Simulation summary

r2SCAN+rVV10 gives tetragonal-phase (P4mm) BaTiO$_3$(001) with SrO-terminated SrRuO$_3$(001) top and bottom contacts shorted together (25 cation planes thick, ending in TiO2, cubic perovskite SrRuO3 strained to fit the film, abrupt single-domain model, planes counted from the interface that the polarization points away from) (remark: not checked against measurements) an out-of-plane polar cation-anion offset in cation plane 19 of 0.11 Å, an out-of-plane polar cation-anion offset in cation plane 20 of 0.09 Å, an out-of-plane polar cation-anion offset in cation plane 21 of 0.11 Å, an out-of-plane polar cation-anion offset in cation plane 22 of 0.09 Å, an out-of-plane polar cation-anion offset in cation plane 23 of 0.11 Å and an out-of-plane polar cation-anion offset in cation plane 24 of 0.10 Å.